Simulation summary

formula  symmetry  system  method  result
Sn2Zr  P6422  -  MACE-MPA-0 (machine-learned potential)  cell volume per atom 23 Å3/atom
ordered Cd0.5Hg0.5S  P4/mmm  -  LDA  θD from elastic constants 264.4 K
VIn3O7  R3m  under biaxial strain of +2% in the (0001) plane  r2SCAN  strain energy 2.597 meV atom⁻¹; average in-plane stress (tensile positive) 1.622 GPa
Ga3Co4W  P4/mmm  -  PBEsol+SOC  mean density of states in a window of roughly ±0.2 eV centred on EF 0.615 states/eV per atom